Calculated properties

formula	space group	case	theory	result
(110)-oriented Heusler AlPd2Sc surface	-	slab thickness = 11.1 Å	mBEEF	work function 4.05 eV
Pb4SnSeTe4	I4mm	(110) surface, 12.7 Å film	HSE	mean distance to the nearest neighbour 2.994 Å; distance between the film's outermost nuclei 9.850 Å; shortest distance between two atoms 2.826 Å
(110)-oriented Al4ScY3 surface	P4/mmm	slab thickness = 4.9 Å	AM05	density of states within about 0.2 eV of the Fermi level 0.751 states/eV per atom
Ta5Ti2	I4/mmm	-	EAM (force field)	shear modulus (Hill average) 58.16 GPa; Young's modulus (Hill average) 155.4 GPa; elastic constant C11 210.5 GPa; elastic constant C12 137.0 GPa; elastic constant C13 133.6 GPa; elastic constant C33 194.2 GPa